We ran r2SCAN+rVV10 on the reaction Cl* + Ge2H6 → H* + GeH2(GeH3)Cl on Si0.5Ge0.5(100)-(2×1), with one Cl on each dimer atom (1.22 nm² cell) (remark: this method missed its lab check on barriers; a lower path may exist; one random arrangement of the alloy) and found that its energy of the transition state with respect to the separated reactants is 1.17 eV.
We ran HSE06-D3(BJ)//r2SCAN+rVV10 on the reaction O-H* + MoO2Cl2 → O-MoO2Cl* + HCl at a full inhibitor layer of 1,3-diisopropylimidazol-2-ylidene (bound by IiPr → IiPr*; 0.9 per nm²) on amorphous Al2O3 surface with an OH density of 7.2 nm⁻² (1.11 nm² cell) (remark: not checked against measurements; one patch of a glass that a learned potential made; the slab has a lower form) and found that its energy of the transition state with respect to the separated reactants is -1.09 eV, its transition-state energy relative to the adsorbed state is 0.79 eV, its reaction energy from the separated reactants to the adsorbed products is -1.87 eV and its reaction energy to the fully separated products, referenced to the separated reactants is -1.17 eV.
When the reaction N-H* + Si2Cl6 → N-Si(SiCl3)Cl2* + HCl on amorphous Si3N4 with 4.3 NH2 and 4.3 NH per nm² (1.16 nm² cell) is calculated with HSE06-D3(BJ)//r2SCAN+rVV10 (remark: r2SCAN+rVV10 missed its lab check on barriers; its edge-sharing tetrahedra may be unusually reactive; one patch of a glass that a learned potential made; the slab has a lower form), the energy of the transition state with respect to the separated reactants is -0.79 eV.
When the reaction O-H* + HfCp2Cl2 → O-Hf(C5H5)2Cl* + HCl (HfCp2Cl2 = dichlorobis(cyclopentadienyl)hafnium) at a full inhibitor layer of (dimethylamino)trimethylsilane (bound by SiMe3(NMe2) + H* → SiC3H9* + C2H7N; 2.8 per nm²), less one molecule per cell, on amorphous SiO2 surface with an OH density of 4.1 nm⁻² (1.45 nm² cell) is calculated with ωB97M-V//r2SCAN+rVV10 (remark: not checked against measurements; one patch of a glass that a learned potential made; the slab has a lower form), the energy of the transition state with respect to the separated reactants is 0.57 eV, the transition-state energy relative to the adsorbed state is 1.56 eV, the change in transition-state energy due to the inhibitor (inhibited − uninhibited, most favorable site on each) is 1.01 eV, the reaction energy from the separated reactants to the adsorbed products is 0.44 eV and the reaction energy to the fully separated products, referenced to the separated reactants is 0.82 eV.
When the reaction O-H* + MoCl5 → O-MoCl4* + HCl at a full inhibitor layer of butanethiol (bound by BuSH + OH* → C4H9S* + H2O; 3.0 per nm²) on hydroxylated m-ZrO2(-111) with 4.5 × 10¹⁴ bridging OH/cm² (1.33 nm² cell) is calculated with rev-vdW-DF2//r2SCAN+rVV10 (remark: not checked against measurements; from a constrained structure, not a true saddle), the energy of the transition state with respect to the separated reactants is -0.34 eV, the transition-state energy relative to the adsorbed state is 1.75 eV and the change in transition-state energy due to the inhibitor (inhibited − uninhibited, most favorable site on each) is 1.36 eV.
When the reaction [C2H5O]* + Ru(EtCp)2 → EtCp* + [C2H5O]Ru(EtCp) (Ru(EtCp)2 = bis(ethylcyclopentadienyl)ruthenium) at a full inhibitor layer of ethanol (bound by EtOH + OH* → C2H5O* + H2O; 5.9 per nm²), less one molecule per cell, on amorphous HfO2 surface with an OH density of 6.7 nm⁻² (1.19 nm² cell) is calculated with rev-vdW-DF2//r2SCAN+rVV10 (remark: not checked against measurements; from a constrained structure, not a true saddle; one patch of a glass that a learned potential made), the energy of the transition state with respect to the separated reactants is 4.75 eV and the transition-state energy relative to the adsorbed state is 5.54 eV.
We ran optB88-vdW//r2SCAN+rVV10 on the reaction Hf(NMe2)4 → C8H23HfN4* + H* (by C-H scission; Hf(NMe2)4 = tetrakis(dimethylamido)hafnium) at a full inhibitor layer of 1,3-dimethylimidazol-2-ylidene (bound by IMe → C5H7N2* + ½ H2; 3.8 per nm²) on bare Ru(0001) surface (1.57 nm² cell) (remark: not checked against measurements; a higher saddle may lie on the way) and found that its energy of the transition state with respect to the separated reactants is 2.19 eV, its transition-state energy relative to the adsorbed state is 3.06 eV and its change in transition-state energy due to the inhibitor (inhibited − uninhibited, most favorable site on each) is 4.92 eV.
We ran rev-vdW-DF2//r2SCAN+rVV10 on the reaction HfCl4 → HfCl3* + Cl* at a full inhibitor layer of acetylacetone (enol) (bound by Hacac → C5H7O2* + ½ H2; 2.7 per nm²), less one molecule per cell, on bare Co(0001) surface (1.47 nm² cell) (remark: not checked against measurements; from a constrained structure, not a true saddle) and found that its energy of the transition state with respect to the separated reactants is -1.53 eV, its transition-state energy relative to the adsorbed state is 0.44 eV and its change in transition-state energy due to the inhibitor (inhibited − uninhibited, most favorable site on each) is 0.21 eV.
We ran PBE0-D3(BJ) on r2SCAN+rVV10 geometries on the reaction Si-CH3 + NH3 → Si-NH2 + CH4 of one molecule with one Si-CH3 bond in amorphous organosilicate dielectric (SiCOH) averaging 0.67 methyl groups per silicon atom (simulated as Si27C18O45H54) (at one 1.83 Å bond picked for a low transition state, with the attacked Si bonded to 3 O and 1 C, and the leaving C to 3 H and 1 Si at angles of 110°, 110° and 112° to the bond) (remark: barely checked against measurements; the glass is a bond-switching model; probably about 0.2 eV too low, to judge by coupled cluster on molecules) and found that its relative TS energy ΔE_TS (w.r.t. the gas-phase reactant and guest-free glass) is 1.85 eV and its activation energy relative to the molecule's lowest-energy state next to the bond is 1.54 eV.
We ran optB88-vdW//r2SCAN+rVV10 on the reaction Ru(tmm)(CO)3 → Ru(tmm)(CO)2* + CO* (Ru(tmm)(CO)3 = tricarbonyl(trimethylenemethane)ruthenium) at a full inhibitor layer of butanal (bound by butanal → C4H7O* + ½ H2; 5.9 per nm²), less one molecule per cell, on bare Mo(110) surface (1.54 nm² cell) (remark: not checked against measurements; from a constrained structure, not a true saddle; the inhibitors move aside, over an unknown barrier; the top may be a constrained point on the way into the layer) and found that its energy of the transition state with respect to the separated reactants is 1.68 eV and its change in transition-state energy due to the inhibitor (inhibited − uninhibited, most favorable site on each) is 6.18 eV.
We ran r2SCAN+rVV10 on the reaction Si-O + HCl → Si-Cl + H-O of one molecule with one Si-O bond in Si32P4O74 model of phosphosilicate glass with one phosphorus atom per eight silicon atoms (at one 1.61 Å bond picked as typical, with the attacked Si bonded to 4 O, and the leaving O to 2 Si at an angle of 158° to the bond) (remark: barely checked against measurements; the glass is a bond-switching model; probably about 0.2 eV too low, to judge by coupled cluster on molecules) and found that its relative TS energy ΔE_TS (w.r.t. the gas-phase reactant and guest-free glass) is 1.83 eV and its activation energy relative to the molecule's lowest-energy state next to the bond is 2.18 eV.
We ran PBE0-D3(BJ) on r2SCAN+rVV10 geometries on the reaction Si-N + NH3 → Si-NH2 + H-N of one molecule with one Si-N bond in silicon-rich a-SiN:H ([H] = 13 at.%, cell composition Si52N56H16) (lowest found in a search over such bonds) (remark: barely checked against measurements; the glass is a bond-switching model; probably about 0.2 eV too low, to judge by coupled cluster on molecules) and found that its relative TS energy ΔE_TS (w.r.t. the gas-phase reactant and guest-free glass) is -0.05 eV.
We ran rev-vdW-DF2//r2SCAN+rVV10 on the reaction Hf(OtBu)4 → C16H35HfO4* + H* (by C-H scission; Hf(OtBu)4 = tetrakis(tert-butoxo)hafnium) at a full inhibitor layer of butylphosphonic acid (bound by BuPO3H2 → PC4H10O3* + ½ H2; 5.4 per nm²) on bare Cu(111) surface (1.48 nm² cell) (remark: not checked against measurements; a surface atom is drawn up, over an unknown barrier; from a constrained structure, not a true saddle) and found that its energy of the transition state with respect to the separated reactants is 2.81 eV, its transition-state energy relative to the adsorbed state is 3.34 eV and its change in transition-state energy due to the inhibitor (inhibited − uninhibited, most favorable site on each) is 2.35 eV.
We ran r2SCAN+rVV10 on the reaction Ti-O + H2 → Ti-H + H-O of one molecule with one Ti-O bond in amorphous TiO2 (lowest found in a search over such bonds) (remark: barely checked against measurements; a learned potential made the glass; probably about 0.2 eV too low, to judge by coupled cluster on molecules; the search is unsure in glasses with a metal; reducing the cations instead may be far more favourable; the attacked bond doesn't fully break) and found that its relative TS energy ΔE_TS (w.r.t. the gas-phase reactant and guest-free glass) is 1.13 eV.
We ran PBE0-D3(BJ) on r2SCAN+rVV10 geometries on the reaction P-O + NH3 → P-NH2 + H-O of one molecule with one P-O bond in B/P co-doped amorphous silica (3 B and 2 P per 14 Si, Si28B6P4O75 supercell) (lowest found in a search over such bonds) (remark: barely checked against measurements; the glass is a bond-switching model; probably about 0.2 eV too low, to judge by coupled cluster on molecules) and found that its relative TS energy ΔE_TS (w.r.t. the gas-phase reactant and guest-free glass) is 1.04 eV.
When the reaction Hf(NEtMe)4 → C12H31HfN4* + H* (by C-H scission; Hf(NEtMe)4 = tetrakis(ethylmethylamido)hafnium) at a full inhibitor layer of pyridine (bound by pyridine → C5H4N* + ½ H2; 4.7 per nm²) on bare W(110) surface (1.48 nm² cell) is calculated with rev-vdW-DF2//r2SCAN+rVV10 (remark: not checked against measurements; an unconfirmed saddle; the inhibitors move aside, over an unknown barrier), the energy of the transition state with respect to the separated reactants is 1.59 eV, the transition-state energy relative to the adsorbed state is 2.21 eV and the change in transition-state energy due to the inhibitor (inhibited − uninhibited, most favorable site on each) is 4.42 eV.
We ran optB88-vdW//r2SCAN+rVV10 on the reaction Ru(EtCp)(dmpd) → Ru(EtCp)* + dmpd* (Ru(EtCp)(dmpd) = (2,4-dimethylpentadienyl)(ethylcyclopentadienyl)ruthenium) at a full inhibitor layer of acetic acid (bound by AcOH → C2H3O2* + ½ H2; 5.6 per nm²), less one molecule per cell, on bare TiN(100) surface (1.78 nm² cell) (remark: not checked against measurements; from a constrained structure, not a true saddle) and found that its energy of the transition state with respect to the separated reactants is 1.76 eV, its transition-state energy relative to the adsorbed state is 3.21 eV and its change in transition-state energy due to the inhibitor (inhibited − uninhibited, most favorable site on each) is 1.77 eV.
When the reaction Si-O + H2O → Si-OH + H-O of one molecule with one Si-O bond in a-CaMgSi2O6 (at one 1.7 Å bond picked for a low transition state, with the attacked Si bonded to 5 O, and the leaving O to 2 Si at an angle of 126° to the bond) is calculated with PBE0-D3(BJ) on r2SCAN+rVV10 geometries (remark: barely checked against measurements; a learned potential made the glass; other bonds change too; probably about 0.2 eV too low, to judge by coupled cluster on molecules; the search is unsure in glasses with a metal), the relative TS energy ΔE_TS (w.r.t. the gas-phase reactant and guest-free glass) is -0.13 eV.
When the reaction In-O + H2O → In-OH + H-O of one molecule with one In-O bond in a-InGaZnO4 (at one 2.19 Å bond picked as typical, with the attacked In bonded to 6 O, and the leaving O to 4 In at angles of 108°, 112° and 139° to the bond) is calculated with PBE0-D3(BJ) on r2SCAN+rVV10 geometries (remark: barely checked against measurements; a learned potential made the glass; probably about 0.2 eV too low, to judge by coupled cluster on molecules; the search is unsure in glasses with a metal; the attacked bond doesn't fully break), the relative TS energy ΔE_TS (w.r.t. the gas-phase reactant and guest-free glass) is 1.19 eV.
We ran r2SCAN on r2SCAN+rVV10 geometries on the reaction Si-O + NH3 → Si-NH2 + H-O of one molecule with one Si-O bond in Si36F8O68 model of FSG (SiOF) containing 7 atom % F (lowest found in a search over such bonds) (remark: barely checked against measurements; the glass is a bond-switching model; probably about 0.2 eV too low, to judge by coupled cluster on molecules) and found that its relative TS energy ΔE_TS (w.r.t. the gas-phase reactant and guest-free glass) is 0.61 eV.
When the reaction Nb-O + H2O → Nb-OH + H-O of one molecule with one Nb-O bond in a-Nb2O5 (at one 2 Å bond picked as typical, with the attacked Nb bonded to 6 O, and the leaving O to 2 Nb at an angle of 163° to the bond) is calculated with rev-vdW-DF2 on r2SCAN+rVV10 geometries (remark: barely checked against measurements; a learned potential made the glass; other bonds change too; probably about 0.2 eV too low, to judge by coupled cluster on molecules; the search is unsure in glasses with a metal; the attacked bond doesn't fully break), the relative TS energy ΔE_TS (w.r.t. the gas-phase reactant and guest-free glass) is 0.57 eV.
We ran r2SCAN+rVV10 on the reaction Si-CH3 + H2O → Si-OH + CH4 of one molecule with one Si-CH3 bond in hydrogenated amorphous silicon carbonitride (SiCN:H) with 39% H (modelled as Si36N22C28H54) (at one 1.86 Å bond picked as typical, with the attacked Si bonded to 2 N and 2 C, and the leaving C to 3 H and 1 Si at angles of 110°, 110° and 113° to the bond) (remark: barely checked against measurements; the glass is a bond-switching model; probably about 0.2 eV too low, to judge by coupled cluster on molecules) and found that its relative TS energy ΔE_TS (w.r.t. the gas-phase reactant and guest-free glass) is 1.72 eV and its activation energy relative to the molecule's lowest-energy state next to the bond is 2.24 eV.
We ran r2SCAN+rVV10 on the reaction O-H* + SiH2Cl2 → O-SiH2Cl* + HCl (first ligand exchange) on hydroxylated wurtzite ZnO(0001), with 5.6 bridging OH per nm² (1.08 nm² cell) (remark: this method missed its lab check on barriers; the polar slab has an unscreened field; the products lie above the transition state; the saddle covers only part of the step) and found that its E_TS − E(separated reactants) is -1.22 eV.
When the reaction O-H* + Hf(NMe2)4 → O-Hf(NMe2)3* + HNMe2 (Hf(NMe2)4 = tetrakis(dimethylamido)hafnium) at a full inhibitor layer of acetylacetone (enol) (bound by Hacac + OH* → C5H7O2* + H2O; 2.8 per nm²) on wurtzite CoO(0001) with 5.7 bridging OH per nm² (a model of native cobalt oxide) (1.40 nm² cell) is calculated with HSE06-D3(BJ)//r2SCAN+rVV10 (remark: not checked against measurements; from a constrained structure, not a true saddle; the true top may be higher), the energy of the transition state with respect to the separated reactants is 1.05 eV and the transition-state energy relative to the adsorbed state is 1.76 eV.